1. Fe$_{2}$Co$_{2}$NiIrGa$_{2}$ (P-4m2, No. 115): r2SCAN closest Co–Ga contact distance 2.49 Å, closest Ni–Ga contact distance 2.49 Å, closest Fe–Co contact distance 2.50 Å, closest Fe–Ir contact distance 2.54 Å
2. MgTiRhPt (F-43m, No. 216): r2SCAN closest Mg–Pt contact distance 2.69 Å, closest Mg–Rh contact distance 2.69 Å, closest Ti–Rh contact distance 2.69 Å